Calculated properties

With PBEsol, we obtain for a substitutional Mo impurity at the Ti site (MoTi) (8-fold site) in Ti3Co5 (space group Cmmm) (1 in 12) a DOS within ~0.4 eV of EF of 0.803 states/eV per atom, a spin polarization ratio near the Fermi energy of -4.82 % and a largest on-site spin moment of 0.272 Bohr magnetons.

Calculations on a (110)-oriented IrNi5 surface (space group C2/m) (12.8 Å film) with r2SCAN (remark: doubtful) yield a surface energy γ of 2.5 J m-2.

Calculations on NbPd8 (space group I4/mmm) with PBEsol yield a ΔHf of -0.3 eV per atom.

Calculations on a (010)-oriented ordered K0.5Li0.5Br surface (space group Cmcm) (14.5 Å film) with mBEEF yield an electron affinity of 2.3 eV.

Calculations on a substitutional Bi impurity at the Pb site (BiPb) in NaPbIrH6 (space group F-43m) (1 in 4) with v2-sregTM (remark: doubtful) yield a total magnetization of the cell of 0.333 Bohr magnetons and a largest on-site spin moment of 0.072 Bohr magnetons.

With PBEsol, we obtain for a (110)-oriented SrNiIn4 surface (space group Cmcm) (4.3 Å film) a surface energy γ of 0.9 J m-2.

Calculations on Pb substituting for Sb in Y5Sb3 (space group P63/mcm) (1 in 12) with r2SCAN yield a DOS within ~0.4 eV of EF of 0.719 states/eV per atom.

Calculations on Fe4Al3 (space group I4/mmm) with rev-vdW-DF2 yield a DOS within ~0.2 eV of EF of 0.649 states/eV per atom, a spin polarization ratio near the Fermi energy of -17.18 % and a largest on-site spin moment of 2.238 Bohr magnetons.

With PBEsol, we obtain for neutral Ar in an interstitial position (Ar_i) in beta-polonium (32-atom cell) a DOS within ~0.4 eV of EF of 0.647 states/eV per atom.

Calculations on ordered Hf0.5Ti1.5Cu (space group P4mm) with r2SCAN yield a ΔHf of -0.1 eV per atom.

Calculations on a sheet of Sn2PtS6 (space group C2/m) (1 layer) with rev-vdW-DF2 yield a ΔHf of -0.5 eV per atom.

Calculations on MgSnF6 (magnesium hexafluorostannate) (space group R-3) with PBEsol yield a computed minimum direct energy gap of 5.195 eV.

Calculations on a substitutional Ti impurity at the Sc site (TiSc) in ScIn2AlN4 (space group Amm2) (1 in 4) with PET-MAD-S 1.6 (machine-learned potential) yield a ΔE_sub of -0.5 eV.

Calculations on a substitutional Zn impurity at the Al site (Zn_Al) (site 2 of 2) in D022 vanadium trialuminide (1 in 27) with PBEsol yield a ΔE_sub of 0.3 eV.

With HSE06, we obtain for MgCd5S6 (space group P3m1) a computed largest spacing between adjacent energy levels near the Fermi level of 2.388 eV and a computed ε(lowest unoccupied) − ε(highest occupied) of 2.388 eV.

Calculations on α-cobalt (space group P6_3/mmc) with PBEsol (remark: doubtful) yield a DOS within ~0.4 eV of EF of 1.015 states/eV per atom.

With r2SCAN, we obtain for a (11-20)-oriented BaLaTe2 surface (space group R-3m) (4.6 Å film) an electron work function of 2.4 eV.

Calculations on Rb2Ag2SeTe (space group P-6m2) with HSE06 yield a computed largest spacing between adjacent energy levels near the Fermi level of 0.737 eV and a computed ε(lowest unoccupied) − ε(highest occupied) of 0.737 eV.

With PBEsol, we obtain for a (010)-oriented ordered In0.25Al0.75Sb surface (space group Cm) (8.9 Å film) a computed minimum direct energy gap of 1.119 eV.

Calculations on Rh substituting for Mg in zinc-blende MgSe (space group F-43m) (12.5% Rh) with LDA (remark: doubtful: the moment doesn't fit the electron count, so bands are partly filled on this k-mesh) yield a total magnetization of the cell of 1.449 Bohr magnetons and a largest on-site spin moment of 0.863 Bohr magnetons.

With BLYP, we obtain for Ge substituting for Ru in RuB2 (space group Pmmn) (1 in 8) (remark: doubtful: it includes the strain energy of another functional's geometry) a ΔE_sub of 4.8 eV.

Calculations on Hg4Zn6SeSTe8 (space group Cm) with HSE06 (remark: doubtful: it includes the strain energy of another functional's geometry) yield a mixing energy relative to Hg2Zn3SeTe4 and Hg2Zn3STe4 in the R3m structure of -0.088 meV/atom.

With mBEEF, we obtain for the neutral Y vacancy (VY) in Y3PdZn3Ge2 (space group P31m) (54-atom cell, from the pure elements) (remark: doubtful: it includes the strain energy of another functional's geometry) a formation energy of 3.6 eV.

With PBEsol, we obtain for CuInGa3 (space group P2_1/m) a ΔHf of 0.0 eV per atom.

With vdW-DF2, we obtain for CrGaSe3 (space group Cmc2_1) a conduction-band effective mass of 0.79 m_0.

Calculations on Y substituting for La in LaNi2In (space group P63/mmc) (1 in 8) with HSE06 yield a DOS within ~0.4 eV of EF of 0.523 states/eV per atom.

Calculations on KTbS2 (space group R-3m) with HSE06 yield a magnetic moment per atom of 1.5 μB/atom.

Calculations on the neutral Ra vacancy (VRa) in RaMn2Bi2 (space group I4/mmm) (25-atom cell, from the pure elements) with LDA (remark: doubtful: it includes the strain energy of another functional's geometry) yield a formation energy of 3.0 eV.

With HSE12s, we obtain for Ni3Co (space group P6_3/mmc) (remark: doubtful: the cell isn't fully relaxed) a volume per atom of 13 Å3/atom.

With PBEsol+SOC, we obtain for a (001) film of Ta2Rh2In (about 8 Å thick (on the ordered crystal's own axes), with V for the outermost Ta) a DOS within ~0.2 eV of EF of 1.488 states/eV per atom, a largest on-site spin moment of 1.870 Bohr magnetons and a maximum absolute site-resolved orbital moment m_orb of 0.018 Bohr magnetons.

With PBEsol, we obtain for a neutral Au antisite on the Pd site (AuPd) (site 2 of 2) in Sr8Pd5Au (space group I-4) (28-atom cell, from the pure elements) a formation energy of -0.3 eV.

Calculations on La2PdO2 (space group I4/mmm) with MACE-MPA-0 (machine-learned potential) (remark: without LO-TO splitting) yield a highest-frequency Γ mode without LO–TO splitting of 402 cm^-1.